Q: What does ωB97X-D3(BJ) give for gaseous GeH2(OH) (name: dihydrido(hydroxo)germanium)?
A: The net Hirshfeld charge on the Ge atom is 0.28 e, the algebraically smallest Hirshfeld (stockholder) charge on one hydrogen atom bound solely to the central germanium is -0.06 e, the maximum Hirshfeld charge among terminal H ligands on the Ge center is -0.05 e, the Hirshfeld (stockholder) charge of coordinated OH is -0.17 e, the Hirshfeld ρ$_{s}$(Ge) is 0.74 and the minimum Hirshfeld N$_{α}$ − N$_{β}$ for one terminal H on the central Ge is 0.07.

Q: What does B2GP-PLYP-D3(BJ)//ωB97X-D3(BJ) give for the gas-phase ion-pair formation e⁻ + Fe(NO) → Fe⁺ + NO⁻ + e⁻ (remark: not checked against measurements; a ground state's spin is unsure)?
A: The minimum energy thermochemically required for the reaction at 0 K is 8.36 eV.

Q: What does detailed balance with unit sticking on rev-vdW-DF2 give for NO/Rh(111) (remark: this method missed its lab check on binding energies)?
A: The log10(k$_{d}$/s⁻¹) for desorption at 200 °C is -11.1, the log10(k$_{d}$/s⁻¹) for desorption at 300 °C is -6.3 and the log10(k$_{d}$/s⁻¹) for desorption at 400 °C is -2.9.

Q: What does LC-ωPBE-D3(BJ)/SMD//B3LYP-D4 give for the aqueous GeF$_{3}$-SnH$_{3}$ + HF reaction (Ge–Sn cleavage, GeSn cluster model) (extra explicit H2O: 3, etchant: 1 M, path: second alternative to the lowest found, mechanism: associative) (remark: this method missed its lab check)?
A: The maximum Gibbs energy rise from the reactants or any minimum to a later transition state at 25 °C is 209.3 kJ mol⁻¹.

Q: What does ωB97M-V//ωB97X-D3(BJ) give for the gas-phase unimolecular decomposition of the CF$_{3}$CH$_{2}$CH$_{3}$ cation to CH$_{3}$CH$_{2}$CF$_{2}$ + F⁺ (parent molecule: 1,1,1-trifluoropropane) (remark: not checked against measurements)?
A: The dissociation energy at 0 K is 11.41 eV.

Q: What does r2SCAN+rVV10 give for Me2O adsorbed on hydroxylated α-Al2O3(0001), with 15.3 bridging OH per nm² (coverage 0.73 per nm², intact)?
A: The Q$_{Bader}$(adsorbate), net is 0.01 e and the adsorbate-induced shift of the vacuum level is -0.33 eV.

Q: What does r2SCAN give for substitutional Ni on the Si site (Ni$_\text{Si}$) in sinoite (Si$_{2}$ON$_{2}$) (remark: this charge state isn't settled)?
A: The r$_{min}$(Ni–O), charge state q = +1 is 1.76 Å, the magnitude of the Ni displacement from its lattice site for defect charge +1 is 0.07 Å, the r$_{min}$(Ni–O), charge state q = 0 is 1.78 Å and the magnitude of the Ni displacement from its lattice site for defect charge 0 is 0.07 Å.

Q: What does r2SCAN give for Li2AuBi (F-43m) (r2SCAN structure) (remark: the lattice has imaginary phonons at 295 K in one or more functionals)?
A: The ballistic conductance per unit area across the (001) plane is 0.202 ×10¹⁵ S/m², the ballistic conductance per unit area across the (110) plane is 0.188 ×10¹⁵ S/m² and the ballistic conductance per unit area across the (111) plane is 0.186 ×10¹⁵ S/m².